Calculated properties

- MgHfZrAg (space group P4mm): PBEsol volume 20.4 Å³ per atom
- SrNiAuCd (space group R3m): r2SCAN lowest optical phonon at the zone centre (negative if imaginary) 70.93 cm⁻¹
- KGaGeS₄ (space group I4̄): HSE06 (remark: without LO-TO splitting) top optical phonon 398 cm⁻¹
- Ag₂HgSnSe₄ (space group I4̄2m): rev-vdW-DF2 energy of formation -0.18 eV per atom